r2SCAN gives Mo2TiVO8 (space group Cmmm) (remark: not the ground state) a heat of formation of -2.5 eV per atom.
PBEsol predicts that GeSc2S4 (space group I-4m2) has a heat of formation of -1.4 eV per atom.
PET-OMat-S (machine-learned potential) predicts that Ti2In3 (space group Fdd2) has a heat of formation of 0.0 eV per atom.
r2SCAN predicts that SrIn5O8 (space group F-43m) has a heat of formation of -1.9 eV per atom.
SOGGA11 predicts that Co3Pd2 (space group R-3m) (spins ferromagnetic) (remark: doubtful: it includes the strain energy of another functional's geometry) has a heat of formation of 0.1 eV per atom.
LDA predicts that NaIn3Sb2Te2 (space group P-4m2) (remark: doubtful: it includes the strain energy of another functional's geometry) has a heat of formation of -0.3 eV per atom.
r2SCAN predicts that BaFeMnP2 (space group I-4m2) (remark: doubtful) has a heat of formation of -0.9 eV per atom.
r2SCAN+rVV10 gives V3Pt5 (space group P4/mmm) a heat of formation of -0.6 eV per atom.
PBEsol gives SrTlO3 (space group Pm-3m) a heat of formation of -1.3 eV per atom.
PBEsol gives Ba3La6Fe2Co (space group P-31m) a heat of formation of 0.1 eV per atom.
PBEsol predicts that Mo4Ru3Co (space group I4/mmm) has a heat of formation of 0.0 eV per atom.
r2SCAN+rVV10 predicts that ZrSnSe4 (space group P2/m) has a heat of formation of -0.9 eV per atom.
SevenNet-l3i5 (machine-learned potential) gives GaB5P6 (space group P3m1) a heat of formation of -0.3 eV per atom.
r2SCAN+rVV10 predicts that SiGe8C (space group R3m) (remark: doubtful: it includes the strain energy of another functional's geometry) has a heat of formation of 0.3 eV per atom.
LDA gives C34H24O2 (space group C2/c) (remark: doubtful: it includes the strain energy of another functional's geometry) a heat of formation of 0.0 eV per atom.
SCAN+rVV10 gives LaFI2 (space group R3m) a heat of formation of -2.9 eV per atom.